Simulation summary

Zr$_{2}$ON$_{2}$ (space group Pnma), (110) surface
functional: GGA-PBEsol
surface energy: 1.08 J/m2

Zn$_{9}$Se$_{8}$Cl$_{2}$ (space group P-4m2)
functional: r2SCAN+rVV10
density: 4.98 g/cm³
energy above competing phases: 9 meV/atom
cohesive energy: 2.99 eV/atom

HfNi4As2 (space group P42/mnm)
functional: r²SCAN
volume: 13.0 Å³/atom

Y$_{2}$CuAl (space group Amm2)
functional: r²SCAN
energy of formation: -0.31 eV/atom

CaMgMo6S8 (space group P1)
functional: r2SCAN+rVV10
volume: 18.3 Å³/atom

Sb$_{2}$Se$_{3}$ (space group P2$_{1}$/m)
functional: r2SCAN+rVV10
computed band gap: 0.46 eV
experiment: Sb2Se3 (phase not stated): band gap = 1.2 eV (direct, approximate)

Ac3AgSiSe7 (space group P63)
functional: an optimally tuned hybrid (PBE-based, with a spin-orbit correction)
computed excess of the least direct gap over the band gap, by the optimally tuned hybrid: 0.21 eV

Ba2Ni2GeP (space group Cmc21)
functional: r²SCAN
density: 5.76 g/cm³
energy above competing phases: 6 meV/atom
cohesive energy: 4.22 eV/atom
states at Fermi level: 0.44 per eV per atom